At the HSE06 on r2SCAN geometries level, an O atom (bonded to 1 In, 1 Ga and 2 Zn at 1.88 to 2.29 Å) in underdense amorphous InGaZnO4 of density 5.24 g/cm³ (defect-free, quenched sample 8) (remark: such values missed their lab check; a learned potential made the glass; the sign means little, as η is near 1) shows a ¹⁷O quadrupolar coupling constant C_Q of -1.73 MHz.